[DFT-HSE06] Ba2Au3Si in Pmm2, neutral Au vacancy (next to 2 Si), 24-atom cell, from the pure elements (remark: doubtful: it includes the strain energy of another functional's geometry): defect formation energy = 1.64 eV
[DFT-PBEsol] Ga1 Pd3 Pt12 in P4/mmm, tetragonal, neutral palladium vacancy (site 2 of 2), 32-atom cell, μi = μi(pure element): defect formation energy = 0.96 eV
[DFT-r2SCAN] Ba4 S2 Sb1 in P2_1/m, monoclinic, neutral barium self-interstitial, 28-atom cell, μi = μi(pure element): defect formation energy = 2.04 eV
[r2SCAN+rVV10] beta-lithium iron phosphate, neutral oxygen vacancy (3-fold site), 28-atom cell, μi = μi(pure element) (remark: doubtful: it includes the strain energy of another functional's geometry): defect formation energy = 4.90 eV
[DFT-HSE06] Hf1 Mg1 Zr6 in P4/mmm, tetragonal, neutral antisite zirconium on the hafnium sublattice, 32-atom cell, μi = μi(pure element) (remark: doubtful: it includes the strain energy of another functional's geometry): defect formation energy = 0.05 eV
[DFT-r2SCAN] Hf3 N8 Y5 in R-3m, rhombohedral, neutral hafnium self-interstitial, 32-atom cell, μi = μi(pure element): defect formation energy = 11.67 eV
[DFT-HSE06] Ru6 Ta1 Ti1 in P4/mmm, tetragonal, neutral ruthenium vacancy (next to 8 Ru, 2 Ta and 2 Ti), 32-atom cell, μi = μi(pure element) (remark: doubtful: it includes the strain energy of another functional's geometry): defect formation energy = 2.20 eV
[r2SCAN+SOC] Au2 Pd3 Pt1 in P4/mmm, tetragonal, neutral antisite palladium on the gold sublattice, 24-atom cell, μi = μi(pure element): defect formation energy = 0.12 eV